{"formula": "amorphous Ga-Zn-O with Ga:Zn = 5:1", "case": "Ga atom (bonded to 4 O; 2.28 Å from the defect) at an O vacancy holding one H (charge -1; as H on metal; the missing O was bonded to 3 Ga; nearest metals Ga at 1.5 Å, Ga at 1.5 Å, Ga at 1.8 Å, Ga at 3.3 Å and Ga at 3.5 Å)", "xc": "HSE06 on r2SCAN geometries", "remark": "such values missed their lab check; a learned potential made the glass; metals trap two of the electrons", "gallium-71 quadrupolar coupling C_Q [MHz]": 14.1}
{"formula": "amorphous multicomponent oxide with In, Ga and Zn cations in a mole ratio of 1:4:1", "case": "Ga atom (bonded to 5 O at 1.86 to 2.00 Å), defect-free, melt-quenched sample 3", "xc": "HSE06 on r2SCAN geometries", "remark": "such values missed their lab check; a learned potential made the glass", "gallium-71 quadrupolar coupling C_Q [MHz]": 11.1}
{"formula": "amorphous Ga-Zn oxide (Ga:Zn = 2:1)", "case": "Ga atom (bonded to 4 O; 3.84 Å from the defect) (the lower in coupling of 2 such) at an O vacancy with one H 2.5 Å away (charge -1; as H on metal; the missing O was bonded to 2 Ga and 2 Zn; the metals nearest to the vacant site are Zn at 1.6 Å, Ga at 2.1 Å, Ga at 2.2 Å, Zn at 2.4 Å and Ga at 3.6 Å)", "xc": "HSE06 on r2SCAN geometries", "remark": "such values missed their lab check; a learned potential made the glass; metals trap two of the electrons; the sign means little, as η is near 1", "gallium-71 quadrupolar coupling C_Q [MHz]": -10.9}
{"formula": "amorphous Ga-Zn-O with Ga:Zn = 1:1", "case": "Ga atom (bonded to 4 O; 2.40 Å from the defect) at interstitial H (charge +1; as a hydroxyl; nearest metals Ga at 2.4 Å, Zn at 2.6 Å, Zn at 2.9 Å, Ga at 3.2 Å and Zn at 3.2 Å)", "xc": "HSE06 on r2SCAN geometries", "remark": "such values missed their lab check; a learned potential made the glass; includes a lasting rearrangement of the glass", "gallium-71 quadrupolar coupling C_Q [MHz]": -16.8}
{"formula": "amorphous Ga2O3 (a-Ga2O3)", "case": "Ga atom (bonded to 5 O; to 4 O without the defect; 3.15 Å from the defect) at an O vacancy (charge 0; the missing O was bonded to 3 Ga; nearest metals Ga at 2.1 Å, Ga at 2.1 Å, Ga at 2.3 Å, Ga at 3.0 Å and Ga at 3.2 Å)", "xc": "HSE06 on r2SCAN geometries", "remark": "such values missed their lab check; a learned potential made the glass", "gallium-71 quadrupolar coupling C_Q [MHz]": 15.1}
{"formula": "amorphous multicomponent oxide with In, Ga and Zn cations in a mole ratio of 1:1:2", "case": "Ga atom (bonded to 4 O; 3.81 Å from the defect) at interstitial H (charge +1; as a hydroxyl; nearest metals In at 2.7 Å, In at 2.8 Å, Zn at 2.9 Å, Zn at 2.9 Å and Ga at 3.1 Å)", "xc": "HSE06 on r2SCAN geometries", "remark": "such values missed their lab check; a learned potential made the glass", "gallium-71 quadrupolar coupling C_Q [MHz]": 9.3}
{"formula": "amorphous In-Ga-Zn oxide (In:Ga:Zn = 2:3:1)", "case": "Ga atom (bonded to 4 O; 2.34 Å from the defect) at interstitial H (charge +1; as a hydroxyl; nearest metals Ga at 2.3 Å, In at 2.6 Å, In at 2.7 Å, In at 2.9 Å and In at 2.9 Å)", "xc": "r2SCAN", "remark": "such values missed their lab check; a learned potential made the glass", "gallium-71 quadrupolar coupling C_Q [MHz]": 18.9, "EFG asymmetry parameter η": 0.51}
{"formula": "amorphous In-Ga oxide (In:Ga = 1:2)", "case": "Ga atom (bonded to 5 O at 1.90 to 1.99 Å), defect-free, quenched sample 6", "xc": "r2SCAN", "remark": "such values missed their lab check; a learned potential made the glass", "gallium-71 quadrupolar coupling C_Q [MHz]": 19.0, "EFG asymmetry parameter η": 0.09}
{"formula": "amorphous In-Ga oxide (In:Ga = 1:5)", "case": "Ga atom (bonded to 5 O; 2.21 Å from the defect) at an O vacancy (charge 0; the missing O was bonded to 3 Ga; nearest metals Ga at 1.4 Å, Ga at 1.8 Å, Ga at 2.2 Å, Ga at 3.4 Å and Ga at 3.4 Å)", "xc": "LAK on r2SCAN geometries", "remark": "such values missed their lab check; a learned potential made the glass", "gallium-71 quadrupolar coupling C_Q [MHz]": -25.6}
{"formula": "amorphous multicomponent oxide with In, Ga and Zn cations in a mole ratio of 3:2:1", "case": "Ga atom (neighbours O at 1.82, 1.83 and 1.90 Å; H at 1.57 Å; nearest metal In at 3.19 Å; 1.57 Å from the defect) at an O vacancy holding one H (charge -1; as H on metal; the missing O was bonded to 1 In and 2 Ga; nearest metals Ga at 1.8 Å, In at 2.4 Å, Ga at 2.8 Å, In at 3.4 Å and Ga at 3.5 Å)", "xc": "LAK on r2SCAN geometries", "remark": "such values missed their lab check; a learned potential made the glass; it may ionize in a larger cell; metals trap two of the electrons, and in HSE06 such forms are almost never as stable as charge +1", "gallium-71 quadrupolar coupling C_Q [MHz]": 17.0, "EFG asymmetry parameter η": 0.61}
{"formula": "melt-quenched amorphous InGaZnO4 (quench rate 3 K/ps)", "case": "Ga atom (bonded to 4 O; 3.40 Å from the defect) at an O vacancy (charge +2; the missing O was bonded to 1 In and 1 Ga; nearest metals In at 2.3 Å, Zn at 2.9 Å, Ga at 3.1 Å, In at 3.2 Å and In at 3.3 Å)", "xc": "HSE06 on r2SCAN geometries", "remark": "such values missed their lab check; a learned potential made the glass; includes a lasting rearrangement of the glass", "gallium-71 quadrupolar coupling C_Q [MHz]": 17.9}
{"formula": "amorphous Ga-Zn oxide (Ga:Zn = 1:5)", "case": "Ga atom (with a share of the trapped electrons; neighbours O at 1.93, 1.96 and 2.03 Å; nearest metal Zn at 2.43 Å; 2.77 Å from the defect) at interstitial H (charge -1; as a hydroxyl; nearest metals Zn at 2.4 Å, Zn at 2.6 Å, Zn at 2.7 Å, Zn at 2.7 Å and Zn at 2.7 Å)", "xc": "HSE06 on r2SCAN geometries", "remark": "such values missed their lab check; a learned potential made the glass; metals trap two of the electrons, and in HSE06 such forms are almost never as stable as charge +1; includes a lasting rearrangement of the glass", "gallium-71 quadrupolar coupling C_Q [MHz]": -29.8, "EFG asymmetry parameter η": 0.66}
{"formula": "amorphous In-Ga-O with In:Ga = 1:1", "case": "Ga atom (bonded to 5 O at 1.85 to 2.07 Å), defect-free, melt-quenched sample 8", "xc": "r2SCAN", "remark": "such values missed their lab check; a learned potential made the glass", "gallium-71 quadrupolar coupling C_Q [MHz]": -13.0, "EFG asymmetry parameter η": 0.53}
{"formula": "amorphous In-Ga-Zn oxide (In:Ga:Zn = 1:3:6)", "case": "Ga atom (bonded to 5 O at 1.90 to 1.98 Å), defect-free, quenched sample 6", "xc": "r2SCAN", "remark": "such values missed their lab check; a learned potential made the glass", "gallium-71 quadrupolar coupling C_Q [MHz]": 7.5, "EFG asymmetry parameter η": 0.49}
{"formula": "amorphous Ga-Zn-O with Ga:Zn = 1:2", "case": "Ga atom (bonded to 4 O at 1.82 to 1.88 Å), defect-free, melt-quenched sample 6", "xc": "r2SCAN", "remark": "such values missed their lab check; a learned potential made the glass", "gallium-71 quadrupolar coupling C_Q [MHz]": -7.3, "EFG asymmetry parameter η": 0.34}
{"formula": "amorphous In-Ga-O with In:Ga = 2:1", "case": "Ga atom (bonded to 4 O at 1.83 to 1.85 Å), defect-free, melt-quenched sample 4", "xc": "HSE06 on r2SCAN geometries", "remark": "such values missed their lab check; a learned potential made the glass", "gallium-71 quadrupolar coupling C_Q [MHz]": 14.4}